Computed values

When the thortveitite-type In<sub>2</sub>Ge<sub>2</sub>O<sub>7</sub> (111) surface (O-terminated, with InO beneath, from the bulk band edges) is calculated with HSE06, the ionization potential is 8.56 eV.
When the AgCu<sub>2</sub>PS<sub>4</sub> (101) surface [I-42m] (terminated by a half-occupied layer of Ag, with S beneath, from the bulk band edges) is calculated with r2SCAN, the ionization potential is 4.99 eV.
When the Ti<sub>2</sub>Ni<sub>2</sub>GaSb (001) surface [I-42d] (terminated by 2 Ni, with Ti beneath, from the bulk band edges) is calculated with r2SCAN, the ionization potential is 4.56 eV.
When the ordered Sn<sub>0.5</sub>Ge<sub>0.5</sub>Te (010) surface [Pm] (terminated by a half-occupied layer of GeTe, with SnTe beneath, from the bulk band edges) is calculated with r2SCAN+rVV10, the ionization potential is 4.33 eV.